{"formula": "Si-terminated C49-TiSi2(021) with one Ti atom 1.3 Å below the surface replaced by Rh", "case": "setting with a < c < b", "xc": "RPBE on rescaled rev-vdW-DF2 geometries", "remark": "the same calculation in rev-vdW-DF2 missed its lab check on pure metals; the real surface would probably be partly covered by its own adatoms", "substitution energy of Rh for Ti relative to bulk Rh and bulk Ti [eV]": 0.90, "ΔE_seg (this site minus the equivalent site at 4.5 Å depth) [eV]": -0.68}
{"formula": "gaseous LaH(OEt)2⁻", "case": "doublet, anion of: diethoxohydridolanthanum", "xc": "ωB97X-D3(BJ)", "La–H interatomic distance (central atom to ligand) [Å]": 2.237, "La–O interatomic distance (central atom to ligand) [Å]": 2.210, "H–La–O valence angle [deg]": 107, "oxygen–lanthanum–oxygen angle [deg]": 108}